With HSE06, we obtain for a (110) film of InP (about 8 Å thick, with Sb for the outermost P) an E_vac − E_CBM of 3.4 eV.
With PET-MAD-S 1.6 (machine-learned potential), we obtain for the (11-20) surface of AlInO3 in R3c (7.8 Å film) a γ_surf of 1.5 J/m2.
Calculations on Sn2GeSi11C2 in #8 with PBEsol yield an average distance from Ge to the nearest atom of 2.139 angstrom and an average distance from Sn to the nearest atom of 2.492 angstrom.
Calculations on the P_Ge defect (next to 4 Ge) in ordered Ge0.4Si0.6 in #12 (1 of 12 replaced) with GFN1-xTB (tight binding) yield a calculated largest eigenvalue gap in the neighborhood of the Fermi level of 0.409 eV and a calculated energy gap between occupied and unoccupied states of 0.000 eV.
Calculations on the Fe_Mg defect (site 2 of 2) in ordered Mg0.75Cd0.25O in #123 ((001)-oriented, in-plane biaxial strain of -2%, 1 of 12 sites doped) with PBEsol yield a total magnetization of the cell of 4.011 μB and a largest single-site spin moment (m_max) of 3.527 μB.
With PBEsol, we obtain for Ag substituting for Si (site 2 of 2) in GeSi3O8 in C2 (1 in 6) (remark: doubtful) a substitution energy of 11.0 eV.
With PBE, we obtain for the (11-20) face of ordered W0.5Mo0.5N in #156 (slab thickness = 5.8 Å) (remark: doubtful: it includes the strain energy of another functional's geometry) a γ_surf of 1.3 J/m2.
Calculations on the V_Ti^{0} defect in cubic TiSrO3 in #221 (pure-element reservoirs, 35-atom supercell) with PET-OMat-S (machine-learned potential) yield an E_form of 14.6 eV.
Calculations on the (10-10) surface of InAlS3 in P63/mmc (10.2 Å film) with PET-OMAD-S (machine-learned potential) yield a γ_surf of 0.4 J/m2.
Calculations on the Si_Sn^{0} defect in SnMg2SiN4 in #82 (supercell of 40 atoms) with HSE06@PBE yield a calculated largest eigenvalue gap in the neighborhood of the Fermi level of 3.346 eV and a calculated energy gap between occupied and unoccupied states of 3.346 eV.
With rev-vdW-DF2, we obtain for the H_i^{0} defect in TiH (titanium hydride) in #225 (supercell of 54 atoms) an electronic density of states near the Fermi level (within about 0.4 eV) of 0.813 states/eV per atom.
Calculations on the (0001) face of alpha-quartz SiO2 in #152 (slab thickness = 11.0 Å) with SevenNet-0 (machine-learned potential) yield a γ_surf of 2.2 J/m2. Measurements on SiO2 (quartz, P3121) find a mean surface energy of 0.78 J/m² (powder).